- m-ZrO2(-111), clean surface, ligand transfer O* + SF4 → O-SF3* + F*, which hands F to a top Zr atom (originally bonded to 6 O), simulation cell with a 1.33 nm² cross-section parallel to the surface: rev-vdW-DF2//r²SCAN+rVV10 (remark: not checked against measurements) pre-reaction adsorption energy, negative for a bound state -0.78 eV, reaction energy from the separated reactants to the product -1.59 eV, reaction energy relative to the separated reactants, at the most favorable site found -1.67 eV
- amorphous SiO2 with 4.1 Si-CH3 groups/nm², reaction RuO4 → RuO4 (which only trades O with the surface, and is left with no bond to it), cell footprint 1.45 nm²: r²SCAN+rVV10 (remark: one patch of a glass that a learned potential made; the saddle may be that of another motion; the slab may have a lower form) QTAIM charge of the reacting Si atom at the transition state 3.34 e, QTAIM charge of the reacting Ru atom at the transition state 2.47 e